Simulation summary

Crystal  Space group  Case  Functional  Remark  Result  expt.
triclinic zinc metatitanate (ZnTiO$_3$)  P$\bar{1}$  neutral vacant zinc site, 30-site supercell  r²SCANh  -  theoretical largest energy gap near the Fermi level 2.260 eV; theoretical HOMO-LUMO energy gap ΔE$_{HL}$ 1.984 eV; total spin magnetic moment of the cell 2 Bohr magnetons; largest local spin magnetic moment μ$_{spin}$ 0.805 Bohr magnetons  undoped ZnTiO3 (R-3): band gap = 3.1 eV
1T-hafnium disulfide  -  -  r2SCAN  -  theoretical largest energy gap near the Fermi level 1.340 eV; theoretical HOMO-LUMO energy gap ΔE$_{HL}$ 1.340 eV  band gap = 1.96 eV (n-type)
rhombohedral Sb$_2$S$_2$Te  R3m  substitutional bismuth impurity at the antimony site (next to 3 S and 3 Te), substituted fraction x = 1/14  MN12-SX  doubtful: the cells may differ in a second way, such as a distortion that only some of them made, so their differences needn't come from the stated change  theoretical largest energy gap near the Fermi level 1.242 eV; theoretical HOMO-LUMO energy gap ΔE$_{HL}$ 1.242 eV  -
cubic LiTiIrSi  F$\bar{4}$3m  neutral vacant silicon site, 64-site supercell  HSE06  -  theoretical largest energy gap near the Fermi level 0.622 eV; theoretical HOMO-LUMO energy gap ΔE$_{HL}$ 0.000 eV; total spin magnetic moment of the cell 2 Bohr magnetons; largest local spin magnetic moment μ$_{spin}$ 0.176 Bohr magnetons  -
monoclinic tristrontium tungstate (Sr$_3$WO$_6$)  P2$_1$/c  -  evGW@r²SCAN  -  theoretical largest energy gap near the Fermi level 5.583 eV; theoretical HOMO-LUMO energy gap ΔE$_{HL}$ 5.583 eV  -
tetragonal Al$_2$S$_2$Se  I4$_1$md  -  r2SCAN  -  theoretical largest energy gap near the Fermi level 3.362 eV; theoretical HOMO-LUMO energy gap ΔE$_{HL}$ 3.362 eV  -
Pb6SnSe7  C2/m  -  r²SCAN+rVV10  -  theoretical largest energy gap near the Fermi level 0.369 eV; theoretical HOMO-LUMO energy gap ΔE$_{HL}$ 0.369 eV  -
tetragonal CdHgS$_2$  I$\bar{4}$2d  -  HSE06  -  theoretical largest energy gap near the Fermi level 1.236 eV; theoretical HOMO-LUMO energy gap ΔE$_{HL}$ 1.236 eV  -
tetragonal Al$_5$PSb$_4$  I$\bar{4}$  neutral vacant phosphorus site, 40-site supercell  r2SCAN  -  theoretical largest energy gap near the Fermi level 0.662 eV  -
H4CoO2Br2  C2/m  S substituting for Br, 1 in 6  HSE06  doubtful  theoretical largest energy gap near the Fermi level 1.445 eV  -
AlNbO4  C2/c  neutral Nb vacancy, 24-atom cell  MS1  -  theoretical largest energy gap near the Fermi level 0.898 eV; theoretical HOMO-LUMO energy gap ΔE$_{HL}$ 0.494 eV  -
monoclinic In$_2$Al$_3$BAs$_6$  Cm  substitutional gallium impurity at the indium site (site 2 of 2), substituted fraction x = 1/6  HSE06  -  theoretical largest energy gap near the Fermi level 1.157 eV; theoretical HOMO-LUMO energy gap ΔE$_{HL}$ 1.157 eV  -
BaCuBiSe3  P-1  Cd substituting for Cu, 1 in 6  r²SCAN+rVV10  -  theoretical largest energy gap near the Fermi level 0.876 eV; theoretical HOMO-LUMO energy gap ΔE$_{HL}$ 0.000 eV  -
orthorhombic CaYCuTe$_3$  Cmcm  -  PBEsol  -  theoretical largest energy gap near the Fermi level 0.408 eV; theoretical HOMO-LUMO energy gap ΔE$_{HL}$ 0.408 eV  -
Cs2ZrO3  Cmcm  Ta substituting for Zr, 1 in 6  PBEsol  -  theoretical largest energy gap near the Fermi level 3.848 eV; theoretical HOMO-LUMO energy gap ΔE$_{HL}$ 0.000 eV  -
monoclinic Si$_2$S$_3$Se  Cm  substitutional chlorine impurity at the sulfur site (site 2 of 3), substituted fraction x = 1/24  LDA  -  theoretical largest energy gap near the Fermi level 1.936 eV; theoretical HOMO-LUMO energy gap ΔE$_{HL}$ 0.199 eV  -